DFT results

## rutile GeO2 (space group P42/mnm), vacancy of O, charge +1, spin 1/2, about C2v symmetry, nucleus: Ge with 6 O at 1.87 to 1.91 Å, 3.42 Å from the atom with the most spin, mean of 4 alike
PBEsol on HSE06 geometries results
remark: this charge is never the stable one
nuclear quadrupole coupling constant CQ of ⁷³Ge: 15.3 MHz
N↑ − N↓ in the atom's Voronoi cell: 0.005 electrons